Q: What does DFT-r2SCAN give for CuPt4Se8 (F-43m)?
A: The interband ε2 (3 eV) is 12 and the interband ε2 (5 eV) is 5.3.

Task: estimate the DFT-r2SCAN result for Ir1 Ni1 Y2 (Amm2).
Answer: interband ε2 (3 eV) 12 and interband ε2 (5 eV) 6.5

Task: estimate the r²SCAN+rVV10 result for Bi1 Sb1 Te1 (Pnma).
Answer: interband ε2 (3 eV) 25 and interband ε2 (5 eV) 4.8

Task: estimate the DFT-r2SCAN result for Al2 Ga1 Ge2 Pd1 Sc3 (Amm2).
Answer: interband ε2 (3 eV) 16 and interband ε2 (5 eV) 9.7

Q: What does DFT-r2SCAN give for Ni6 V1 Zn5 (Cmmm)?
A: The interband ε2 (3 eV) is 12 and the interband ε2 (5 eV) is 8.1.

Task: estimate the DFT-r2SCAN result for As2 Rh4 Sr1 (P42/mnm).
Answer: interband ε2 (0.5 eV) 41, interband ε2 (0.75 eV) 36, interband ε2 (1 eV) 34, interband ε2 (1.25 eV) 38, interband ε2 (1.5 eV) 33 and interband ε2 (2 eV) 27

Task: estimate the DFT-r2SCAN result for WMo3 (P4/mmm).
Answer: interband ε2 (3 eV) 25 and interband ε2 (5 eV) 25

Task: estimate the DFT-r2SCAN result for Ru3 V1 (P63/mmc).
Answer: interband ε2 (0.5 eV) 99, interband ε2 (0.75 eV) 69, interband ε2 (1 eV) 55, interband ε2 (1.25 eV) 48, interband ε2 (1.5 eV) 49 and interband ε2 (2 eV) 49